Pb2ZrNbO6 [P4/mmm], started as Pmmm / rSCAN (remark: doubtful: it includes the strain energy of another functional's geometry) / energy of formation: -2.42 eV/atom
ordered BaZr0.5Hf0.5O3 [P4/mmm] / SevenNet-l3i5 (machine-learned potential) / energy of formation: -3.31 eV/atom
Cd2Cl3Br [P-6m2] / PBEsol / energy of formation: -0.89 eV/atom
sodium lithium nickel oxide Na3LiNiO3 [Cc] / PBE+U / energy of formation: -1.48 eV/atom
anti-Ruddlesden-Popper Ca4Sb2O / MACE-MPA-0 (machine-learned potential) / energy of formation: -1.67 eV/atom
La-Pb-Sn compound La6PbSn [P4/mmm] / PBE / energy of formation: -0.44 eV/atom
ordered YSc0.5Al0.5N2 [R3m], ordered, space group R3m, 30% unlike pairs / PET-OMat-S+D3(BJ) (machine-learned potential) / energy of formation: -1.71 eV/atom
ScTiN2 [P-3m1] / r²SCAN (remark: doubtful: it includes the strain energy of another functional's geometry) / energy of formation: -2.07 eV/atom
TiSeTe [P-6m2] / rev-vdW-DF2 / energy of formation: -0.79 eV/atom
SrAgSH [P4/nmm] / r²SCAN / energy of formation: -0.94 eV/atom
LiAlPBr [P63mc] / PBE (remark: doubtful: it includes the strain energy of another functional's geometry) / energy of formation: -0.24 eV/atom
tantalum indium fluoride TaInF5 [Immm] / PBE+D3(BJ) / energy of formation: -2.09 eV/atom
ordered GaTe0.5Se0.5 [P3m1] / r²SCAN+rVV10 (remark: doubtful: it includes the strain energy of another functional's geometry) / energy of formation: -0.51 eV/atom
CdSnP2 [R3m] / PBE / energy of formation: -0.02 eV/atom; vs lab value: CdSnP2 (I-42d): formation enthalpy -89.8 kJ/mol
TiSi2C3 [P3m1] / r²SCAN+rVV10 / energy of formation: 0.34 eV/atom
RuAsP [Pmn21] / PET-OMat-S (machine-learned potential) / energy of formation: -0.48 eV/atom
Co-Ni-Cu compound CoNiCu2 [Imm2] / PBEsol / energy of formation: 0.11 eV/atom
RbCr3P5O19 [Cm] / PBE+U / energy of formation: -2.48 eV/atom
cubic SnTiO3 [Pm-3m] / PBE / energy of formation: -2.17 eV/atom
Sb2POF [P4/nmm] / LDA / energy of formation: -1.07 eV/atom
HgZn3S2Se2 [P3m1] / LDA / energy of formation: -0.64 eV/atom
Hg3BN3 [P4/mmm] / PBE (remark: doubtful: it includes the strain energy of another functional's geometry) / energy of formation: 0.81 eV/atom
barium osmium aluminum sulfide Ba2OsAlS6 [Fm-3m] / TPSS / energy of formation: -1.01 eV/atom
TaMo3S8 [Imm2] / rev-vdW-DF2 / energy of formation: -1.07 eV/atom
ordered Nb0.5Ta0.5MoSi2 [Pmmm] / PET-MAD-S 1.6 (machine-learned potential) / energy of formation: -0.10 eV/atom
YScB2N4 [Cm] / PBE / energy of formation: -0.90 eV/atom
PbZnO2 [P4mm] / r²SCAN (remark: doubtful: it includes the strain energy of another functional's geometry) / energy of formation: -1.25 eV/atom
ordered In0.5Al0.5P0.5As0.5 [P3m1] / LDA / energy of formation: -0.37 eV/atom
ordered PbS0.4Se0.2Te0.4 [I4mm] / PBE / energy of formation: -0.45 eV/atom
GeSb2Te4 [I-4m2] / PBE / energy of formation: -0.01 eV/atom; vs lab value: GeSb2Te4 (layered tetradymite-like, R-3m): formation enthalpy -79.14 kJ/mol (298 K, silver-saturated, extrapolated from 455-505 K, EMF of galvanic cells)
BP [P63/mmc] / PBEsol / energy of formation: 0.67 eV/atom; vs lab value: BP (cubic, F-43m): formation enthalpy -115.5 kJ/mol (298 K)
PbCaZrHfO6 [F-43m] / r²SCAN (remark: doubtful: it includes the strain energy of another functional's geometry) / energy of formation: -3.14 eV/atom